Calculated properties

Q: What does DFT-r2SCAN give for the (116) surface of Mn3FeIr2 (space group Imma)?
A: The specific surface energy is 2.1 J/m2.

Task: estimate the DFT-PBEsol result for CoCrN<sub>2</sub> (space group P-4m2, No. 115).
Answer: formation energy from the elements -0.3 eV atom⁻¹